First-principles data

HSE06 on r2SCAN geometries run on low-density a-InGaZnO4 model with ρ = 5.53 g·cm⁻³, Ga atom (bonded to 4 O at 1.80 to 1.90 Å), quenched sample no. 7, free of defects (remark: such values missed their lab check; a learned potential made the glass) finished: C_Q(⁷¹Ga) = 34.7 MHz